{"compound": "free-standing fluorite (Fm-3m) CeO2(111) slab with 6 cation layers", "system": "1×2 cell, bare, doped with 1 Zr for Ce per 102 Å² cell, dopants in the second cation layer", "method": "one-shot HSE06 on r2SCAN+rVV10 orbitals and geometries", "remark": "the same calculation in r2SCAN+rVV10 missed its lab check", "segregation energy from the film's middle (negative if favorable) [eV per Zr]": -0.039}
{"compound": "free-standing rutile (P42/mnm) TiO2(110) slab with 6 cation layers", "system": "2×1 cell, bare, doped with 1 Zr for Ti per 38 Å² cell, dopants in the outermost cation layer", "method": "r2SCAN on r2SCAN+rVV10 geometries", "remark": "the same calculation in r2SCAN+rVV10 missed its lab check", "segregation energy from the film's middle (negative if favorable) [eV per Zr]": 0.072}